Calculated properties

crystal  method  remark  result
P63/mmc V2AlC(0001) on I41/a SrAu2O4(110)  r2SCAN+rVV10  -  minimum atom–atom distance between film and substrate 1.92 Å; interface dipole (ID) -0.15 eV
hexagonal WSe2 (0001)/orthorhombic SrGd2O4 (100) heterojunction  r2SCAN+rVV10 with HSE06 band edges  4f levels left out  valence band offset ΔEv (positive if lower in the substrate) -0.03 eV; conduction band offset ΔEc (positive if lower in the substrate) -3.71 eV
Zr in Ir at 750 K  r2SCAN meta-GGA  -  intergranular segregation free energy -0.731 eV; GB segregation energy at the energetically preferred site -1.058 eV; volume increase per atom of solute in solid solution 5.318 Å3
film of ScRu on AlGaAs2 (001)  r2SCAN with HSE06 band edges  this method failed its lab check  φBn 0.74 eV; φBp 1.00 eV